With HSE06 on r2SCAN geometries, we obtain for an O atom (of a hydroxyl; neighbours Zn at 2.03 Å (which has 4 O), In at 2.21 Å (6 O), In at 2.62 Å (6 O); H at 0.978 Å; 0.98 Å from the defect) at an O vacancy holding two H (charge +2; as one H on metal and a hydroxyl; the missing O was bonded to 1 In, 1 Ga and 2 Zn; nearest metals Ga at 1.8 Å, Zn at 2.1 Å, In at 2.3 Å, Zn at 2.5 Å and Zn at 3.3 Å) in melt-quenched amorphous InGaZnO4 (quench rate 270 K/ps) (remark: such values missed their lab check; a learned potential made the glass) an oxygen-17 quadrupolar coupling C_Q of -4.13 MHz and a quadrupole asymmetry parameter η of 0.28.